Calculations on TiN [P6$_{3}$/mmc, #194] (+2% uniaxial strain along [11-20], other dimensions held) with MEAM (force field) yield an energy relative to the unstrained cell of 8.208 meV/atom and a uniaxial stress, positive in tension of 13.18 GPa. Calculations on InGa$_{3}$TeSe$_{3}$ [P3m1, #156] with MACE-MPA-0+D3(BJ) (machine-learned potential) (remark: without LO-TO splitting) yield a top optical phonon of 278 cm-1. Calculations on Ni2TiO4 [Fd-3m] with r2SCAN yield a hole mass (harmonic mean over directions) of 1.587 m_e and a largest spin moment on one atom of 1.628 μB. Calculations on δ-MoN [P6$_{3}$mc, #186] (at 10 GPa) with LDA yield a density of states within about 0.4 eV of the Fermi level of 0.388 states/eV per atom.